Simulation summary

When a free-standing (112) film of 8 cation layers cut from tetragonal (P42/nmc) ZrO2 (indexed on a 3.6 × 3.6 × 5.2 Å cell, with 1 HCl taken up on each face per 37 Å² cell) is calculated with r2SCAN+rVV10 (remark: not checked against measurements; it may have no barrier to the lower form; sensitive to the arrangement of H; only metastable), the effective coordination number in cation layer 7 (counted from the face with the higher vacuum level) is 6.0 and the effective coordination number in cation layer 8 (counted from the face with the higher vacuum level) is 5.6.
When Au on Si's site next to interstitial H in diamond cubic Si [Fd-3m] (charge +1, C1 symmetry, local vibrational mode: the highest of 2, mainly a stretch of Au-H) is calculated with RPBE at r2SCAN's lattice, the harmonic wavenumber (64-site cell, one k-point) is 1421 cm-1.
We ran transition-state theory on optB88-vdW//r2SCAN+rVV10 on the reaction C4H12NOSi* + H2O → C4H13NOSi + OH* at a full inhibitor layer of bis(dimethylamino)dimethylsilane (bound by SiMe2(NMe2)2 + H* → SiC4H12N* + C2H7N; 3.1 per nm²) on a-Ta₂O₅ slab with 4.7 surface OH per nm² (1.27 nm² cell, gas at 10 Pa) (remark: r2SCAN+rVV10 missed its lab check on layers' densities and losses; one patch of a glass that a learned potential made; the slab has a lower form) and found that its Arrhenius activation energy of desorption of the gaseous product (250 °C) is 0.75 eV and its log10 of the rate constant of desorption of the gaseous product in s⁻¹ (250 °C) is 10.9.
We ran RPBE//rev-vdW-DF2 on breakdown of MoO(OH)Cl₂ already adsorbed on molybdenum (110) into MoOCl₂* and OH* (remark: this method puts whole depositions too far uphill) and found that its reaction energy (each species adsorbed separately) is -0.45 eV.